Simulation summary

According to r2SCAN+rVV10, a freestanding rutile-type TiO2 (P42/mnm) nanosheet with (101) faces and a thickness of 6 cation layers (2×1 cell, 1 × (O → 2 Cl) on each face, 50 Å² cell) (remark: not checked against measurements) has a surface relaxation of the metal-layer spacing d_1,2 compared with the bulk crystal (first layer outermost, mean of both surfaces) of -1.0 %, a surface relaxation of the metal-layer spacing d_2,3 compared with the bulk crystal (first layer outermost, mean of both surfaces) of 1.1 % and a surface relaxation of the metal-layer spacing d_3,4 compared with the bulk crystal (first layer outermost, mean of both surfaces) of -0.3 %.
At the r2SCAN+rVV10 level, a substrate-free (010) film of beta-Ga2O3 (C2/m) made up of 9 cationic layers (indices defined for lattice constants 12.2, 3.0, 5.8 Å, nothing adsorbed) (remark: this method missed its lab check) shows a surface relaxation of the metal-layer spacing d_1,2 compared with the bulk crystal (first layer outermost, mean of both surfaces) of 14.2 %, a surface relaxation of the metal-layer spacing d_2,3 compared with the bulk crystal (first layer outermost, mean of both surfaces) of -2.9 %, a surface relaxation of the metal-layer spacing d_3,4 compared with the bulk crystal (first layer outermost, mean of both surfaces) of 1.6 % and a surface relaxation of the metal-layer spacing d_4,5 compared with the bulk crystal (first layer outermost, mean of both surfaces) of -0.5 %.
At the r2SCAN+rVV10 level, a polar o-phase (Pca21) HfO2 (001) film with 6 layers of metal ions and vacuum on both sides (3 H2O added per 26 Å² cell on each of the two surfaces, polar c axis, (+) and (−) faces those of the as-cut slab) (remark: not checked against measurements; the film left that phase as it relaxed, and what it became depends on the search) shows a relaxation of the metal-layer spacing d_1,2 compared with the bulk crystal (first layer on the positive side of the polarization) of 10.2 %, a relaxation of the metal-layer spacing d_2,3 compared with the bulk crystal (first layer on the positive side of the polarization) of -7.8 %, a relaxation of the metal-layer spacing d_3,4 compared with the bulk crystal (first layer on the positive side of the polarization) of 11.6 %, a relaxation of the metal-layer spacing d_4,5 compared with the bulk crystal (first layer on the positive side of the polarization) of -7.7 % and a relaxation of the metal-layer spacing d_5,6 compared with the bulk crystal (first layer on the positive side of the polarization) of 10.2 %.
According to r2SCAN+rVV10, a free-standing (0001) film of 6 cation layers cut from wurtzite (P63mc) GaN (2×2 cell, with 4 × (Cl⁻ added on the positive face and H⁺ added on the negative face) per 35 Å² cell) (remark: not checked against measurements; the relaxation didn't fully converge) has a relaxation of the metal-layer spacing d_1,2 compared with the bulk crystal (first layer on the positive side of the polarization) of 0.3 %, a relaxation of the metal-layer spacing d_2,3 compared with the bulk crystal (first layer on the positive side of the polarization) of 0.4 %, a relaxation of the metal-layer spacing d_3,4 compared with the bulk crystal (first layer on the positive side of the polarization) of 0.5 %, a relaxation of the metal-layer spacing d_4,5 compared with the bulk crystal (first layer on the positive side of the polarization) of 0.5 % and a relaxation of the metal-layer spacing d_5,6 compared with the bulk crystal (first layer on the positive side of the polarization) of 0.8 %.
According to r2SCAN+rVV10, a freestanding ZnO thin film with (0001) orientation and 6 cation layers derived from the wurtzite structure (P63mc) (2×2 lateral supercell (A = 36 Å²), Cl⁻ anions added on the positive polar face and H⁺ cations on the negative one, 3 per face) (remark: not checked against measurements) has a relaxation of the metal-layer spacing d_1,2 compared with the bulk crystal (first layer on the positive side of the polarization) of 3.7 %, a relaxation of the metal-layer spacing d_2,3 compared with the bulk crystal (first layer on the positive side of the polarization) of 1.7 %, a relaxation of the metal-layer spacing d_3,4 compared with the bulk crystal (first layer on the positive side of the polarization) of 1.6 %, a relaxation of the metal-layer spacing d_4,5 compared with the bulk crystal (first layer on the positive side of the polarization) of 1.6 % and a relaxation of the metal-layer spacing d_5,6 compared with the bulk crystal (first layer on the positive side of the polarization) of 1.9 %.
According to r2SCAN+rVV10, a free-standing (110) film of 4 cation layers cut from non-polar orthorhombic (Pbcn) Hf0.5Zr0.5O2 (indexed on a 5.0 × 5.7 × 5.2 Å cell, Hf and Zr in alternate planes, with 2 H2O taken up on each face per 39 Å² cell) (remark: not checked against measurements) has a surface relaxation of the metal-layer spacing d_1,2 compared with the bulk crystal (first layer outermost, mean of both surfaces) of -0.1 % and a surface relaxation of the metal-layer spacing d_2,3 compared with the bulk crystal (first layer outermost, mean of both surfaces) of 0.0 %.
At the r2SCAN+rVV10 level, a freestanding rutile-type GeO2 (P42/mnm) nanosheet with (001) faces and a thickness of 10 cation layers (2 by 2 cell, each surface having taken up 4 H2O for every 78 Å²) (remark: not checked against measurements) shows a surface relaxation of the metal-layer spacing d_1,2 compared with the bulk crystal (first layer outermost, mean of both surfaces) of -9.7 %, a surface relaxation of the metal-layer spacing d_2,3 compared with the bulk crystal (first layer outermost, mean of both surfaces) of 5.4 %, a surface relaxation of the metal-layer spacing d_3,4 compared with the bulk crystal (first layer outermost, mean of both surfaces) of -2.9 %, a surface relaxation of the metal-layer spacing d_4,5 compared with the bulk crystal (first layer outermost, mean of both surfaces) of 2.0 % and a surface relaxation of the metal-layer spacing d_5,6 compared with the bulk crystal (first layer outermost, mean of both surfaces) of -1.6 %.